Calculated properties

When tetragonal SnNiCoSi [P4mm, No. 99] is calculated with DFT-LDA, the mean Fermi velocity is 3.485 10⁵ m/s.
We ran DFT (PBEsol) on L11 CuNi [R-3m, No. 166] and found that its mean Fermi velocity is 3.557 10⁵ m/s and its largest spin moment on one atom is 0.227 μB.
When rock-salt cadmium selenide is calculated with AM05, the mean Fermi velocity is 4.262 10⁵ m/s.
We ran PW91 on rhombohedral AlInNSb [R3m, No. 160] (remark: doubtful) and found that its mean Fermi velocity is 3.931 10⁵ m/s.
We ran optB86b-vdW on orthorhombic VTaP2 [Imm2, No. 44] and found that its mean Fermi velocity is 2.555 10⁵ m/s.
We ran DFT (PBE) on tetragonal PtCu [P4/mmm, No. 123] and found that its mean Fermi velocity is 4.122 10⁵ m/s.
We ran DFT-LDA on rhombohedral GaInNAs [R3m, No. 160] (remark: doubtful) and found that its mean Fermi velocity is 3.788 10⁵ m/s.
When cubic MnCo2Ti [Fm-3m, No. 225] is calculated with DFT-LDA, the mean Fermi velocity is 2.929 10⁵ m/s and the largest spin moment on one atom is 2.752 μB.
We ran DFT (r2SCAN) on trigonal GaInNSb [P3m1, No. 156] (remark: doubtful) and found that its mean Fermi velocity is 4.513 10⁵ m/s.
We ran DFT (PBEsol) on B2 MnNi (remark: doubtful) and found that its mean Fermi velocity is 3.301 10⁵ m/s.
We ran DFT (PBEsol) on β-cobalt aluminide (remark: doubtful) and found that its mean Fermi velocity is 2.911 10⁵ m/s.
When orthorhombic PbZnMnTi [Pmm2, No. 25] is calculated with DFT (PBEsol) (remark: doubtful), the mean Fermi velocity is 2.473 10⁵ m/s.
When orthorhombic barium monosilicide (BaSi) [Cmcm, No. 63] is calculated with DFT (PBE) (remark: doubtful), the mean Fermi velocity is 2.816 10⁵ m/s.
When hexagonal ZrHfN2 [P-6m2, No. 187] is calculated with DFT (PBE) (remark: doubtful), the mean Fermi velocity is 4.740 10⁵ m/s.
When trigonal InAg [P3m1, No. 156] is calculated with DFT (PBEsol), the mean Fermi velocity is 9.409 10⁵ m/s.
We ran PW91 on Heusler InCo2Fe and found that its mean Fermi velocity is 5.441 10⁵ m/s and its largest spin moment on one atom is 2.800 μB.
We ran DFT-LDA on MgAg [R-3m] (remark: doubtful) and found that its mean Fermi velocity is 10.71 10⁵ m/s.
When hexagonal manganese antimonide (MnSb) [P63/mmc, No. 194] is calculated with DFT (PBEsol), the mean Fermi velocity is 3.071 10⁵ m/s, the spin polarisation near the Fermi level is -25.64 % and the largest spin moment on one atom is 2.884 μB. In experiments on MnSb (P63/mmc), the ordered moment is 3.3 μB (powder, for Mn, 293 K, form factor extrapolated to H = 0, neutron diffraction).
When orthorhombic Nb2AsP [Imm2, No. 44] is calculated with DFT (PBEsol), the mean Fermi velocity is 3.206 10⁵ m/s.
When cubic ZnCuNi2 [Fm-3m, No. 225] is calculated with DFT-LDA, the mean Fermi velocity is 6.053 10⁵ m/s.
When rock-salt gadolinium antimonide is calculated with DFT (PBE), the mean Fermi velocity is 7.684 10⁵ m/s and the largest spin moment on one atom is 7.038 μB.
When cubic ZnCoFeCr [F-43m, No. 216] is calculated with DFT (PBEsol), the mean Fermi velocity is 1.202 10⁵ m/s, the spin polarisation near the Fermi level is 41.30 % and the largest spin moment on one atom is 2.609 μB.
When trigonal AlCuAg2 [P3m1, No. 156] is calculated with DFT (PBEsol) (remark: doubtful), the mean Fermi velocity is 9.290 10⁵ m/s.
When orthorhombic MoTiP2 [Imm2, No. 44] is calculated with DFT (PBE), the mean Fermi velocity is 2.871 10⁵ m/s, the shear modulus (Hill average) is 104.5 GPa, the Young's modulus (Hill average) is 262.2 GPa, the Poisson's ratio (Hill average) is 0.254, the longitudinal speed of sound in a polycrystal is 7.413 km/s and the transverse speed of sound in a polycrystal is 4.256 km/s.